Calculated properties

## SnInAu2Cd2 (P-4m2, no. 115)
revTPSS results
remark: doubtful: it includes the strain energy of another functional's geometry
enthalpy of mixing ΔH_mix from the F-43m end members CdAuSn and CdAuIn: 2.139 meV/atom

## Sn3InAu4Cd4 (P-43m, no. 215)
MS-PBEl results
remark: doubtful
enthalpy of mixing ΔH_mix from the F-43m end members CdAuSn and CdAuIn: 0.309 meV/atom

## SnIn3Au4Cd4 (P-43m, no. 215)
MS-PBEl results
remark: doubtful
enthalpy of mixing ΔH_mix from the F-43m end members CdAuSn and CdAuIn: -3.250 meV/atom